First-principles data

Calculations on Co_i migration in Ti (P6_3/mmc) with optB86b-vdW on r²SCAN geometries (remark: not checked against measurements; a lower path may be missing) yield a solution energy at the highest saddle (against bulk Co) of 1.01 eV.
With PBE0-D3(BJ) on r²SCAN+rVV10 geometries, we obtain for the reaction Si-O + HCl → Si-Cl + H-O of one molecule with one Si-O bond in organosilicate glass (SiCOH) with CH2 as a quarter of its bridges (modelled as Si32C16O48H32) (at one 1.63 Å bond picked for a low transition state, with the attacked Si bonded to 3 O and 1 C, and the leaving O to 2 Si at an angle of 130° to the bond) (remark: the same calculation in r2SCAN+rVV10 missed its lab check on reaction energies; the glass is a bond-switching model; the attacked bond doesn't fully break) a reaction energy (from the free gas and the empty glass, negative if favourable) of 0.53 eV.
With r²SCAN + T-matrix and Boltzmann transport, we obtain for the point defect Ta_Al in cubic AlP (charge state 0, 2 unpaired spins, defect concentration 1e20 cm⁻³) (remark: this method missed its lab check; leaves out scattering by the defect's spin or reorientation) a lattice thermal conductivity at 200 K of 50.6 W/(m K), a lattice thermal conductivity at 400 K of 31.8 W/(m K) and a lattice thermal conductivity at 600 K of 23.2 W/(m K).
With PBE0-D3(BJ)//ωB97X-D3(BJ), we obtain for gaseous MoCpH(CO) (name: carbonyl(cyclopentadienyl)hydridomolybdenum) (remark: not checked against measurements) a vertical ionization energy of 6.85 eV, an adiabatic ionization energy of 6.68 eV and a vertical electron affinity of 0.99 eV.
Calculations on the point defect Zn_C in 3C-SiC (F-43m) (q = +4, Zn relaxed off-site to a vacancy–interstitial-like geometry, no electron–phonon scattering, defect density 1e20 cm⁻³) with PBEsol (partly with r²SCAN force constants) + T-matrix and Boltzmann transport (remark: the same calculation in r2SCAN missed its lab check on dopants that give free carriers; the defect's scattering is probably a little low; may not be converged in the phonon mesh; from a small supercell, whose images affect the defect strongly) yield a reduction of the lattice thermal conductivity at 300 K of 68 % and an added thermal resistivity at 300 K of 4.5 m K/kW.
Calculations on the point defect Fe_i in tetragonal HfO2 with HSE (remark: a lower state may be missing; a further charge may be stable; this method missed its lab check) yield a highest stable charge of 6 e and a lowest stable charge of 0.00 e.
Calculations on one impact of a neutral 4 eV Xe atom on clean Pt(111) surface (θi = 45° from the normal, impact parameters b1 = 1.61 Å and b2 = 1.20 Å (both top-layer Pt), Ts = 0 K) with r²SCAN molecular dynamics (remark: one trajectory, not a mean) yield a greatest depth of the Xe (below the host's highest atom, negative above it) of -2.06 Å, a closest approach of the projectile to any Pt atom of 2.38 Å and a greatest recoil energy of any of the slab's Pt atoms of 0.35 eV.
With r²SCAN+rVV10//rev-vdW-DF2, we obtain for CH3CH2CH2CH2 adsorbed on the W(110) surface (remark: the same calculation in rev-vdW-DF2 missed its lab check) a formation energy (against CH4(g) and H2(g)) of 1.42 eV.